Simulation summary

When CaCu5-type Cu5Y ((10-10) surface orientation, in-plane transport direction orthogonal to [0001], no grain boundaries, purely diffuse surface scattering) is calculated with r2SCAN + a Boltzmann size-effect model (remark: not checked against measurements; its bulk resistivity comes from a calculation that missed its lab check), the thin-film resistivity at 295 K (5 nm thick) is 19.3 μΩ cm, the thin-film resistivity at 295 K (10 nm thick) is 16.2 μΩ cm and the thin-film resistivity at 295 K (20 nm thick) is 14.2 μΩ cm.
We ran r2SCAN + a Boltzmann size-effect model on Cu3Sn (space group P63/mmc) ((11-20) top surface, current along [0001], single crystal with fully diffuse surfaces) (remark: not checked against measurements; its bulk resistivity comes from a calculation that missed its lab check) and found that its thin-film resistivity at 295 K (5 nm thick) is 14.1 μΩ cm, its thin-film resistivity at 295 K (10 nm thick) is 10.4 μΩ cm and its thin-film resistivity at 295 K (20 nm thick) is 8.35 μΩ cm.